First-principles data

Crystal, Space group, Case, Functional, Work function φ [eV]
Al2N6W3, P63/mcm, (0001) slab, r2SCAN, 3.43